Relaxed structures from a DFT study of one Ne atom in amorphous SnO2

They can include metastable forms, forms that only their symmetry keeps from distorting, and reference structures, such as a clean host or a free molecule. Many lattices were held, and may come from another functional. Learned potentials proposed many of the starting structures, and made any amorphous part.

A cell of the film with one added Ne (1 Ne, 70 O and 35 Sn atoms), relaxed in r2SCAN+rVV10:
106
Lattice="11.0548 -0.0293 0.2936 -0.033 10.9348 0.0089 0.2999 0.0115 10.9934" pbc="T T T"
O 2.613 1.463 0.224
O 4.912 3.15 0.348
Sn 11.021 5.662 0.331
O 1.959 9.109 0.436
O 10.308 10.597 0.36
Sn 2.803 3.557 0.543
O 0.786 4.016 0.898
Sn 2.868 7.265 0.89
O 7.834 2.957 0.964
O 5.968 6.214 0.977
Sn 11.007 8.868 1.018
Sn 3.479 10.603 0.983
Sn 6.189 1.752 1.331
O 3.563 5.295 1.383
Sn 9.45 1.74 1.5
O 9.318 5.777 1.476
O 0.632 7.034 1.466
Sn 7.71 7.065 1.578
O 4.263 8.797 1.615
O 9.077 8.598 1.813
O 7.89 0.555 1.999
O 0.142 1.369 2.019
O 4.87 0.594 2.34
Sn 5.384 4.894 2.381
O 2.591 2.992 2.472
O 6.678 8.369 2.827
O 0.353 9.204 2.768
O 2.474 0.24 2.859
O 5.569 3.001 2.913
Sn 0.655 3.292 2.911
O 9.685 3.297 2.929
O 2.648 7.377 2.931
O 7.331 5.465 2.999
Sn 8.12 9.799 3.104
O 0.235 5.294 3.479
Sn 4.549 8.071 3.499
Sn 0.595 0.096 3.593
Sn 3.808 1.69 3.606
Sn 9.221 5.176 3.581
Sn 0.729 7.311 3.562
O 4.936 6.096 3.91
O 9.613 10.644 4.333
O 9.18 7.137 4.369
O 0.61 1.996 4.521
O 4.061 9.746 4.464
O 7.117 10.456 4.659
O 3.384 3.175 4.821
O 4.935 1.158 5.293
O 8.174 2.06 5.309
Ne 1.949 5.264 5.286
O 3.468 7.448 5.344
O 0.81 8.015 5.416
O 1.316 10.713 5.534
O 9.379 4.674 5.606
O 6.104 8.051 5.685
Sn 5.532 10.204 5.818
Sn 2.479 9.085 5.918
Sn 8.551 0.238 6.029
O 6.869 5.513 5.969
Sn 4.937 6.318 6.064
Sn 8.066 7.236 6.102
Sn 7.789 3.657 6.316
Sn 0.844 1.535 6.545
Sn 4.323 2.697 6.471
O 8.425 9.137 6.761
O 3.899 4.696 6.897
O 0.769 3.426 7.037
O 6.78 0.317 7.133
O 3.999 9.923 7.067
O 2.79 1.661 7.179
O 6.082 3.314 7.274
O 9.993 0.811 7.352
O 9.809 6.705 7.43
Sn 10.538 4.807 7.539
O 1.184 5.955 7.807
O 4.154 7.019 7.858
O 1.977 8.744 7.93
O 8.941 3.634 7.964
O 7.219 7.071 8.132
Sn 0.277 7.744 8.105
O 1.007 0.74 8.564
Sn 2.987 5.4 8.58
O 4.792 1.754 8.714
O 10.119 9.23 8.732
Sn 3.997 8.818 8.766
Sn 8.082 8.773 8.816
O 6.023 9.334 8.849
Sn 6.352 0.381 9.137
Sn 2.819 1.332 9.204
Sn 10.225 0.216 9.441
Sn 5.763 3.446 9.369
O 7.287 2.158 9.549
O 2.781 3.49 9.492
O 4.803 5.157 9.489
O 8.224 10.648 9.554
O 7.264 4.791 9.837
O 10.347 4.788 9.783
O 3.633 10.48 9.778
Sn 6.225 6.564 9.92
Sn 8.783 3.516 10.011
O 4.501 7.642 10.334
O 2.23 6.09 10.364
O 11.001 7.517 10.424
O 10.062 2.012 10.471
O 7.784 7.74 10.598
O 5.815 0.336 11.05

A cell of the film with one added Ne (1 Ne, 70 O and 35 Sn atoms), relaxed in r2SCAN+rVV10:
106
Lattice="11.0548 -0.0293 0.2936 -0.033 10.9348 0.0089 0.2999 0.0115 10.9934" pbc="T T T"
Sn -0.016 5.686 0.035
O 2.6 1.477 0.219
O 4.925 3.215 0.375
O 1.965 9.108 0.444
O 10.316 10.577 0.367
Sn 2.801 3.571 0.535
Ne 6.684 9.558 0.68
O 0.795 4.023 0.917
Sn 2.891 7.274 0.875
O 7.834 2.959 0.965
O 5.961 6.253 0.979
Sn 11.016 8.852 1.033
Sn 3.465 10.625 0.985
Sn 6.185 1.782 1.361
O 3.558 5.309 1.376
Sn 9.449 1.756 1.524
O 9.365 5.777 1.51
O 0.665 7.014 1.478
Sn 7.737 7.031 1.584
O 4.285 8.829 1.606
O 9.075 8.59 1.811
O 7.896 0.567 2.035
O 0.144 1.366 2.027
O 4.885 0.589 2.352
Sn 5.382 4.902 2.362
O 2.607 2.992 2.46
O 0.363 9.183 2.781
O 2.475 0.244 2.851
O 5.55 3.015 2.94
Sn 0.681 3.292 2.938
O 9.712 3.315 2.944
O 2.696 7.397 2.91
O 6.713 8.314 2.893
O 7.349 5.42 2.965
Sn 8.137 9.783 3.126
Sn 4.588 8.082 3.491
Sn 0.597 0.082 3.596
Sn 3.804 1.694 3.606
Sn 9.245 5.186 3.602
O 0.293 5.282 3.584
Sn 0.806 7.289 3.573
O 4.949 6.1 3.897
O 9.616 10.629 4.347
O 9.141 7.135 4.372
O 0.587 1.976 4.524
O 4.055 9.737 4.468
O 7.114 10.461 4.66
O 3.292 3.146 4.833
O 4.932 1.18 5.292
O 8.17 2.063 5.32
O 3.418 7.415 5.322
O 0.797 8.015 5.416
O 1.325 10.707 5.534
O 9.361 4.676 5.613
O 6.067 8.059 5.675
Sn 5.521 10.221 5.809
Sn 2.477 9.071 5.927
Sn 8.548 0.24 6.035
O 6.844 5.513 5.952
Sn 4.906 6.317 6.045
Sn 8.029 7.239 6.093
Sn 7.766 3.661 6.32
Sn 0.837 1.532 6.545
Sn 4.287 2.713 6.468
O 3.833 4.712 6.844
O 8.409 9.135 6.76
O 0.768 3.433 7.006
O 6.771 0.315 7.13
O 4.005 9.916 7.07
O 2.779 1.647 7.18
O 6.048 3.343 7.264
O 9.988 0.807 7.359
O 9.79 6.71 7.444
Sn 10.536 4.815 7.507
O 1.181 5.957 7.773
O 4.133 7.027 7.842
O 1.972 8.747 7.937
O 8.938 3.65 7.957
O 7.175 7.083 8.101
Sn 0.275 7.739 8.108
O 0.997 0.752 8.571
Sn 2.979 5.403 8.56
O 4.782 1.765 8.691
O 10.119 9.227 8.729
Sn 4.004 8.817 8.768
Sn 8.091 8.755 8.81
O 6.032 9.341 8.9
Sn 6.355 0.394 9.126
Sn 2.816 1.331 9.203
Sn 5.76 3.437 9.375
O 4.813 5.157 9.44
Sn 10.227 0.206 9.456
O 7.302 2.165 9.508
O 2.781 3.496 9.484
O 8.222 10.638 9.555
O 10.362 4.78 9.786
O 3.618 10.475 9.778
O 7.264 4.772 9.85
Sn 6.244 6.542 9.906
Sn 8.795 3.511 10.001
O 2.242 6.09 10.349
O 4.525 7.635 10.327
O 11.022 7.514 10.432
O 10.058 2.002 10.488
O 7.904 7.592 10.536
O 5.709 0.51 11.002

A cell of the film with one added Ne (1 Ne, 70 O and 35 Sn atoms), relaxed in r2SCAN+rVV10:
106
Lattice="11.0548 -0.0293 0.2936 -0.033 10.9348 0.0089 0.2999 0.0115 10.9934" pbc="T T T"
Sn -0.004 5.677 0.054
O 2.632 1.449 0.223
O 4.907 3.13 0.287
O 1.974 9.091 0.437
O 10.34 10.58 0.388
Sn 2.812 3.543 0.531
O 0.811 4.016 0.911
Sn 2.897 7.258 0.862
O 7.831 2.93 0.975
O 5.965 6.253 0.991
Sn 11.028 8.844 1.048
Sn 3.491 10.591 0.979
Sn 6.167 1.75 1.301
O 3.571 5.29 1.351
Sn 9.466 1.72 1.504
O 9.359 5.799 1.515
O 0.684 7 1.489
Sn 7.73 7.06 1.599
O 4.302 8.806 1.589
O 9.096 8.59 1.831
O 7.908 0.523 1.978
O 0.145 1.358 2.042
O 4.89 0.579 2.345
O 2.582 2.976 2.45
Sn 5.37 4.934 2.376
O 2.482 0.221 2.843
O 5.36 3.029 2.813
O 6.697 8.375 2.842
O 0.395 9.171 2.787
Sn 0.68 3.288 2.948
O 9.739 3.341 2.91
O 2.727 7.374 2.901
O 7.346 5.414 2.975
Sn 8.145 9.797 3.124
Sn 4.598 8.106 3.482
Sn 0.609 0.074 3.601
Sn 3.786 1.692 3.58
Ne 7.483 2.581 3.606
Sn 9.256 5.205 3.601
O 0.302 5.286 3.599
Sn 0.844 7.283 3.577
O 4.971 6.129 3.909
O 9.119 7.147 4.373
O 9.64 10.604 4.36
O 0.598 1.965 4.531
O 4.085 9.76 4.465
O 7.152 10.499 4.673
O 3.236 3.117 4.827
O 4.983 1.223 5.256
O 3.442 7.44 5.314
O 0.819 8.013 5.416
O 1.353 10.707 5.534
O 8.475 2.045 5.601
O 9.348 4.712 5.623
O 6.106 8.066 5.69
Sn 5.543 10.249 5.806
Sn 2.49 9.077 5.935
O 6.845 5.505 5.987
Sn 4.926 6.339 6.047
Sn 8.61 0.158 6.097
Sn 8.056 7.213 6.119
Sn 4.28 2.727 6.434
Sn 7.798 3.663 6.375
Sn 0.86 1.524 6.554
O 3.848 4.718 6.826
O 8.45 9.104 6.79
O 0.778 3.423 7.021
O 6.797 0.303 7.135
O 4.02 9.928 7.064
O 2.808 1.641 7.181
O 6.05 3.313 7.246
O 10.069 0.718 7.409
O 9.828 6.707 7.448
Sn 10.563 4.815 7.529
O 1.207 5.952 7.776
O 4.144 7.028 7.833
O 1.991 8.746 7.943
O 8.95 3.696 8.004
O 7.242 7.057 8.147
Sn 0.301 7.73 8.134
O 1.045 0.744 8.599
Sn 3.001 5.395 8.56
O 4.819 1.725 8.71
Sn 4.03 8.816 8.758
Sn 8.11 8.754 8.847
O 10.138 9.203 8.773
O 6.053 9.32 8.861
Sn 6.384 0.371 9.134
Sn 2.858 1.316 9.206
Sn 5.777 3.431 9.342
O 4.841 5.157 9.414
Sn 10.268 0.194 9.47
O 7.318 2.16 9.515
O 2.81 3.484 9.476
O 8.252 10.64 9.559
O 10.376 4.783 9.808
O 3.652 10.459 9.786
O 7.269 4.774 9.889
Sn 6.25 6.549 9.926
Sn 8.804 3.517 10.034
O 2.248 6.088 10.34
O 4.525 7.622 10.315
O 10.077 2.004 10.486
O 11.026 7.502 10.454
O 7.816 7.715 10.613
O 5.833 0.321 11.041

A cell of the film with one added Ne (1 Ne, 70 O and 35 Sn atoms), relaxed in r2SCAN+rVV10:
106
Lattice="11.0548 -0.0293 0.2936 -0.033 10.9348 0.0089 0.2999 0.0115 10.9934" pbc="T T T"
O 2.605 1.457 0.207
O 4.914 3.129 0.346
Sn 11.017 5.649 0.326
O 1.955 9.086 0.429
O 10.34 10.599 0.352
Sn 2.823 3.557 0.505
O 7.88 2.935 0.936
O 0.803 4.016 0.899
Sn 2.878 7.255 0.862
O 5.965 6.21 0.967
Sn 11.013 8.852 1.029
Sn 3.501 10.605 0.974
Sn 6.221 1.739 1.348
O 3.565 5.29 1.363
Sn 9.486 1.727 1.476
O 9.332 5.786 1.483
O 0.641 7.001 1.485
Sn 7.707 7.07 1.565
O 4.298 8.805 1.563
O 9.077 8.608 1.793
O 7.929 0.549 2.007
O 0.145 1.373 2.067
O 4.876 0.611 2.358
O 2.634 2.991 2.422
Sn 5.388 4.884 2.383
O 2.504 0.187 2.802
O 6.689 8.394 2.801
O 0.333 9.178 2.787
O 5.67 3.004 2.875
Sn 0.715 3.304 2.897
O 9.735 3.326 2.936
O 2.691 7.408 2.888
O 7.338 5.477 2.982
Sn 8.159 9.795 3.127
Sn 4.6 8.092 3.442
Sn 0.65 0.061 3.59
Sn 3.767 1.706 3.59
Sn 9.232 5.215 3.573
O 0.278 5.275 3.602
Sn 0.814 7.28 3.572
O 4.941 6.137 3.866
O 9.098 7.188 4.341
O 1.13 1.95 4.449
O 9.618 10.744 4.353
O 4.013 9.678 4.47
O 3.695 3.379 4.668
O 7.094 10.434 4.653
O 4.772 1.106 5.306
Ne 10.04 2.551 5.316
O 3.317 7.345 5.318
O 7.768 2.04 5.368
O 0.749 8 5.411
O 9.225 4.807 5.617
O 1.274 10.646 5.562
O 6.018 8.055 5.652
Sn 5.481 10.189 5.803
Sn 2.448 9.019 5.936
Sn 8.473 0.26 6.042
O 6.746 5.526 5.952
Sn 4.833 6.303 6.015
Sn 7.996 7.222 6.074
Sn 7.68 3.714 6.322
Sn 4.304 2.755 6.412
Sn 0.879 1.495 6.538
O 8.38 9.125 6.745
O 0.706 3.421 6.883
O 3.767 4.709 6.854
O 6.71 0.268 7.143
O 3.959 9.893 7.066
O 2.792 1.731 7.171
O 9.978 0.815 7.319
O 5.995 3.368 7.314
Sn 10.514 4.814 7.532
O 9.783 6.706 7.456
O 1.164 5.933 7.79
O 4.14 7.012 7.841
O 8.913 3.63 7.923
O 1.958 8.711 7.954
O 7.201 7.053 8.107
Sn 0.257 7.72 8.12
O 1.02 0.719 8.529
Sn 2.972 5.401 8.572
O 4.791 1.717 8.747
O 10.113 9.222 8.714
Sn 3.991 8.8 8.765
Sn 8.074 8.753 8.792
O 6.015 9.303 8.875
Sn 6.335 0.353 9.152
Sn 2.829 1.32 9.193
Sn 10.228 0.196 9.424
Sn 5.748 3.419 9.383
O 7.288 2.137 9.518
O 2.761 3.481 9.472
O 4.792 5.137 9.472
O 8.223 10.633 9.532
O 7.259 4.765 9.832
O 10.346 4.763 9.772
O 3.636 10.462 9.78
Sn 6.225 6.538 9.905
Sn 8.78 3.486 9.979
O 2.214 6.084 10.35
O 4.495 7.607 10.313
O 10.089 1.996 10.435
O 10.984 7.506 10.438
O 7.796 7.708 10.572
O 5.835 0.321 11.074

A cell of the film with one added Ne (1 Ne, 70 O and 35 Sn atoms), relaxed in r2SCAN+rVV10:
106
Lattice="11.4006 0.1175 -0.2385 0.1139 10.7982 -0.2036 -0.2348 -0.2068 10.6589" pbc="T T T"
O 1.656 6.621 -0.072
O 3.038 10.521 -0.048
O 7.055 0.509 0.095
O 4.085 4.767 0.127
Sn 7.929 7.12 0.22
Sn 2.36 8.472 0.202
O 0.221 4.187 0.433
Sn 10.566 9.788 0.505
Sn 2.154 4.838 0.617
O 9.718 6.068 0.88
Sn 5.742 4.197 1.056
O 7.409 3.149 1.176
O 6.683 5.955 1.218
O 9.628 2.245 1.251
Sn 0.235 2.339 1.347
Sn 3.664 1.195 1.405
O 6.787 8.4 1.398
O 2.224 2.741 1.466
Sn 7.21 10.356 1.55
O 0.996 8.77 1.822
O 0.16 0.407 1.929
O 9.203 9.93 1.942
O 3.478 7.635 2.022
O 5.287 10.686 2.064
O 4.883 2.646 2.151
O 1.391 5.535 2.459
Sn 5.444 7.101 2.517
O 4.807 5.146 2.69
O 11.272 3.545 2.839
Sn 10.773 5.519 2.79
Ne 8.808 7.511 2.752
Sn 8.488 2.846 2.852
O 2.886 0.257 3.054
O 7.491 0.891 3.245
Sn 1.859 7.329 3.181
O 8.966 4.818 3.411
Sn 1.109 10.554 3.378
O 11.175 7.376 3.509
O 5.174 8.528 3.949
Sn 4.901 3.504 3.995
Sn 4.679 10.498 4.021
O 9.78 1.852 4.077
O 6.954 3.408 4.057
O 6.905 6.684 4.057
O 1.92 9.006 4.285
O 10.871 10.193 4.34
Sn 8.845 0.108 4.487
O 1.144 1.444 4.67
O 4.599 1.644 4.82
O 8.525 8.984 4.808
Sn 11.205 3.137 4.884
O 2.938 6.832 4.874
O 3.092 3.699 4.997
O 0.174 5.016 5.164
Sn 7.617 4.992 5.152
Sn 10.505 8.414 5.193
O 5.362 4.94 5.332
Sn 6.596 8.076 5.506
O 6.115 10.113 5.538
O 3.372 10.491 5.688
Sn 2.789 1.792 5.849
O 9.415 3.757 5.825
Sn 3.57 5.364 6.102
Sn 2.707 8.527 6.115
O 8.131 0.882 6.208
O 9.758 6.851 6.234
O 0.8 7.865 6.436
O 1.252 2.933 6.631
O 7.243 6.402 6.625
O 4.707 7.677 6.627
O 7.16 3.828 6.938
Sn 0.233 5.884 7.072
O 10.142 9.414 7.208
Sn 8.702 2.584 7.301
O 10.463 1.575 7.435
O 2.171 5.803 7.405
Sn 6.779 -0.066 7.473
O 7.428 8.801 7.452
O 3.772 1.872 7.646
O 4.546 4.923 7.857
O 10.983 4.374 7.976
Sn 9.14 7.815 8.049
O 1.444 0.544 8.077
O 2.894 9.004 8.082
Sn 6.538 5.214 8.228
O 5.251 10.155 8.39
Sn 11.132 10.727 8.399
O 7.314 1.524 8.483
Sn 0.643 2.559 8.49
O 10.772 6.772 8.638
Sn 4.778 8.162 8.604
Sn 3.26 0.176 8.909
Sn 4.039 3.37 9.063
O 8.338 5.886 9.083
O 9.027 3.252 9.3
O 6.229 6.962 9.268
O 2.075 3.604 9.364
O 6 3.768 9.646
Sn 10.114 5.09 9.694
O 9.452 0.086 9.926
O 0.354 9.166 9.962
O 0.219 1.451 10.11
O 8.909 8.322 10.096
O 4.033 1.618 10.187
O 3.968 7.819 10.306
Sn 8.128 1.733 10.355

A cell of the film with one added Ne (1 Ne, 70 O and 35 Sn atoms), relaxed in r2SCAN+rVV10:
106
Lattice="11.4006 0.1175 -0.2385 0.1139 10.7982 -0.2036 -0.2348 -0.2068 10.6589" pbc="T T T"
O 1.336 6.416 -0.076
O 3.098 10.403 -0.075
Sn 2.23 8.372 0.036
Ne 5.399 9.354 0.075
O 7.097 0.438 0.186
O 4.052 4.714 0.187
Sn 8.028 7.131 0.295
Sn 10.575 9.775 0.441
O 0.151 4.131 0.45
Sn 2.134 4.679 0.681
O 9.848 6.26 0.994
Sn 5.749 4.181 1.087
O 7.416 3.135 1.213
O 6.688 5.954 1.171
O 9.587 2.085 1.312
Sn 0.161 2.291 1.331
Sn 3.687 1.152 1.398
O 2.176 2.663 1.47
O 6.978 8.336 1.619
O 1.001 8.63 1.658
Sn 7.331 10.321 1.667
O 0.222 0.343 1.907
O 3.553 7.577 1.9
O 9.297 9.812 1.932
O 5.374 10.704 2.137
O 4.849 2.647 2.184
O 1.435 5.491 2.482
Sn 5.516 7.066 2.562
O 4.877 5.13 2.733
O 11.233 3.525 2.837
Sn 10.79 5.522 2.827
Sn 8.503 2.842 2.881
O 2.9 0.25 3.037
Sn 1.913 7.334 3.069
O 7.585 0.88 3.309
O 8.977 4.814 3.424
O 11.159 7.406 3.428
Sn 1.114 10.636 3.424
O 5.162 8.497 3.965
Sn 4.672 10.504 4.032
O 6.995 3.394 4.131
Sn 4.947 3.501 4.051
O 7.034 6.704 4.079
O 9.786 1.891 4.167
O 1.906 9.009 4.168
O 10.889 10.24 4.377
Sn 8.869 0.169 4.654
O 1.172 1.517 4.688
O 8.504 9.012 4.731
O 2.918 6.845 4.815
O 4.585 1.651 4.856
Sn 11.188 3.166 4.925
O 3.152 3.746 5.077
O 0.175 5.035 5.124
Sn 10.466 8.399 5.081
Sn 7.679 5.011 5.212
O 5.424 5.007 5.327
Sn 6.612 8.097 5.496
O 6.089 10.131 5.524
O 3.314 10.497 5.64
Sn 2.784 1.851 5.9
O 9.419 3.814 5.92
Sn 2.655 8.537 6.032
Sn 3.652 5.455 6.119
O 9.739 6.836 6.133
O 8.06 0.929 6.297
O 0.761 7.895 6.336
O 4.681 7.61 6.566
O 1.216 3.001 6.677
O 7.3 6.451 6.712
O 7.136 3.876 6.991
Sn 0.246 5.936 7
O 10.069 9.445 7.102
O 10.451 1.621 7.368
Sn 8.642 2.608 7.385
O 2.185 5.883 7.359
O 7.375 8.854 7.396
Sn 6.648 -0.034 7.499
O 3.798 1.866 7.663
O 4.586 4.954 7.893
Sn 9.043 7.817 7.943
O 1.418 0.586 8.036
O 2.836 9.011 7.992
O 11.016 4.556 8.097
Sn 6.605 5.242 8.339
Sn 11.092 10.738 8.296
O 5.155 10.07 8.365
O 7.122 1.536 8.53
Sn 0.535 2.641 8.535
O 10.828 7.043 8.466
Sn 4.669 8.052 8.533
Sn 3.198 0.16 8.895
Sn 4.04 3.381 9.072
O 8.472 5.883 9.193
O 9.028 3.11 9.305
O 6.244 7.031 9.3
O 2.069 3.572 9.383
O 5.984 3.778 9.695
Sn 10.539 5.582 9.835
O 9.448 0.066 9.865
O 3.553 7.293 9.914
O 0.356 9.197 9.873
O 8.942 8.313 10.038
O 0.211 1.42 10.092
O 4.01 1.587 10.189
Sn 8.098 1.689 10.358

A cell of the film with one added Ne (1 Ne, 70 O and 35 Sn atoms), relaxed in r2SCAN+rVV10:
106
Lattice="11.4006 0.1175 -0.2385 0.1139 10.7982 -0.2036 -0.2348 -0.2068 10.6589" pbc="T T T"
O 1.681 6.608 -0.087
O 3.044 10.508 -0.083
O 7.077 0.469 0.085
O 4.083 4.754 0.103
Sn 2.383 8.458 0.187
Sn 7.97 7.111 0.253
O 0.217 4.177 0.427
Sn 10.578 9.749 0.5
Sn 2.152 4.823 0.609
O 9.724 6.079 0.902
Sn 5.75 4.167 1.01
O 9.63 2.214 1.245
O 7.419 3.129 1.158
O 6.669 5.933 1.163
Sn 0.235 2.316 1.333
Sn 3.67 1.167 1.383
O 2.227 2.72 1.462
O 6.85 8.359 1.454
Sn 7.234 10.324 1.547
O 1.002 8.741 1.803
O 0.151 0.379 1.909
O 3.492 7.606 2.005
O 9.217 9.841 1.951
O 5.304 10.648 2.038
O 4.894 2.628 2.103
O 1.372 5.525 2.445
Sn 5.465 7.069 2.494
O 4.818 5.121 2.659
Sn 8.479 2.814 2.845
O 11.256 3.55 2.803
Sn 10.739 5.521 2.769
O 2.873 0.13 2.967
O 7.506 0.862 3.229
Sn 1.858 7.307 3.155
O 8.944 4.791 3.395
O 11.103 7.385 3.45
Sn 1.1 10.517 3.352
Sn 4.894 3.495 3.95
O 5.171 8.477 3.942
O 9.805 1.81 4.021
O 6.984 6.685 3.987
Sn 4.653 10.436 3.978
O 6.952 3.359 4.075
O 1.903 8.97 4.274
O 10.89 10.169 4.355
Sn 8.87 0.078 4.464
O 1.163 1.444 4.58
O 4.461 1.605 4.631
Sn 11.208 3.123 4.831
O 2.935 6.81 4.849
O 8.531 8.945 4.755
O 3.12 3.702 5.008
O 0.171 5.012 5.13
Sn 7.625 4.989 5.126
Sn 10.494 8.369 5.165
O 5.395 4.924 5.296
Sn 6.625 8.066 5.458
O 6.128 10.104 5.508
O 3.366 10.465 5.659
Sn 2.765 1.775 5.8
O 9.447 3.693 5.772
Sn 3.607 5.375 6.087
Sn 2.698 8.499 6.102
O 8.184 0.847 6.194
O 9.755 6.814 6.232
O 0.794 7.822 6.411
Ne 5.844 2.113 6.502
O 1.224 2.892 6.587
O 7.22 6.415 6.588
O 4.694 7.642 6.608
O 7.311 3.924 6.972
Sn 0.243 5.845 7.05
O 10.149 9.381 7.199
Sn 6.95 10.693 7.249
Sn 8.756 2.572 7.296
O 10.479 1.536 7.441
O 2.183 5.764 7.385
O 7.449 8.773 7.435
O 3.669 1.872 7.635
O 4.575 4.889 7.824
O 10.976 4.333 7.948
Sn 9.159 7.788 8.045
O 1.433 0.502 8.058
O 2.902 8.985 8.065
Sn 6.55 5.235 8.236
O 5.263 10.158 8.338
Sn 11.142 10.691 8.396
O 7.375 1.489 8.469
Sn 0.658 2.524 8.464
O 10.788 6.733 8.629
Sn 4.797 8.164 8.578
Sn 3.259 0.161 8.879
Sn 4.021 3.363 9.043
O 8.349 5.881 9.1
O 9.048 3.232 9.307
O 6.252 6.978 9.261
O 2.06 3.6 9.35
O 5.998 3.741 9.611
Sn 10.118 5.059 9.676
O 9.472 0.057 9.927
O 0.367 9.13 9.951
O 0.239 1.431 10.1
O 8.929 8.304 10.086
O 4.034 1.605 10.157
Sn 8.147 1.701 10.347
O 3.998 7.829 10.292

A cell of the film with one added Ne (1 Ne, 70 O and 35 Sn atoms), relaxed in r2SCAN+rVV10:
106
Lattice="11.4006 0.1175 -0.2385 0.1139 10.7982 -0.2036 -0.2348 -0.2068 10.6589" pbc="T T T"
O 1.616 6.615 -0.061
O 6.991 0.626 0.045
O 3.065 10.513 -0.036
O 4.079 4.773 0.141
Sn 7.913 7.156 0.214
Sn 2.337 8.466 0.207
O 0.198 4.207 0.459
Sn 10.569 9.767 0.51
Sn 2.143 4.845 0.635
O 9.707 6.14 0.917
Sn 5.746 4.219 1.069
O 7.431 3.205 1.191
O 6.684 5.985 1.249
O 6.674 8.457 1.188
O 9.623 2.25 1.26
Sn 3.678 1.201 1.416
Sn 0.226 2.351 1.367
Sn 7.229 10.4 1.438
O 2.217 2.746 1.488
O 0.982 8.776 1.826
O 0.135 0.415 1.945
O 9.161 9.779 1.892
O 3.438 7.624 2.005
O 5.334 10.705 2.093
O 4.89 2.661 2.162
O 1.358 5.554 2.472
Sn 5.403 7.119 2.501
O 4.802 5.16 2.701
O 11.235 3.588 2.837
Sn 10.723 5.567 2.766
Sn 8.496 2.852 2.866
O 2.899 0.228 3.039
O 7.604 0.895 3.173
Sn 1.83 7.338 3.192
Ne 7.23 9.102 3.337
O 8.941 4.844 3.417
Sn 1.117 10.578 3.381
O 11.103 7.417 3.489
Sn 4.917 3.516 4.013
O 6.972 6.766 4.049
O 5.006 8.455 4.017
Sn 4.664 10.476 4.026
O 9.803 1.891 4.115
O 6.961 3.411 4.081
O 1.901 9.012 4.292
O 10.906 10.226 4.338
Sn 8.885 0.142 4.529
O 1.18 1.496 4.631
O 4.601 1.636 4.816
Sn 11.225 3.186 4.879
O 2.883 6.824 4.897
O 3.118 3.708 5.021
O 8.638 9.061 5.019
Sn 7.639 5.019 5.145
O 0.192 5.057 5.174
Sn 10.538 8.434 5.21
O 5.369 5.01 5.306
O 6.117 10.07 5.528
Sn 6.515 8.025 5.587
O 3.363 10.497 5.691
O 9.425 3.806 5.835
Sn 2.797 1.802 5.855
Sn 3.572 5.378 6.118
Sn 2.705 8.534 6.117
O 8.078 0.943 6.182
O 9.779 6.86 6.257
O 0.809 7.882 6.465
O 1.252 2.938 6.637
O 7.255 6.396 6.645
O 4.684 7.643 6.664
O 7.148 3.836 6.927
Sn 0.24 5.896 7.093
Sn 8.702 2.613 7.291
O 10.161 9.44 7.256
O 10.449 1.59 7.445
O 2.179 5.806 7.433
Sn 6.788 -0.061 7.462
O 7.393 8.799 7.489
O 3.767 1.873 7.657
O 4.556 4.882 7.844
O 10.99 4.393 7.996
Sn 9.145 7.838 8.039
O 1.432 0.56 8.099
O 2.9 9.02 8.082
Sn 6.54 5.197 8.242
O 5.249 10.165 8.384
O 7.341 1.532 8.469
Sn 0.635 2.573 8.495
Sn 11.006 -0.043 8.638
Sn 4.775 8.176 8.636
O 10.771 6.793 8.656
Sn 3.252 0.184 8.916
Sn 4.029 3.372 9.08
O 8.329 5.888 9.113
O 9.028 3.29 9.296
O 6.202 6.937 9.259
O 2.066 3.605 9.387
O 5.996 3.761 9.664
Sn 10.12 5.13 9.71
O 9.441 0.106 9.965
O 0.363 9.182 9.976
O 0.207 1.476 10.125
O 8.901 8.338 10.059
O 4.021 1.625 10.197
Sn 8.135 1.791 10.347
O 3.919 7.763 10.293
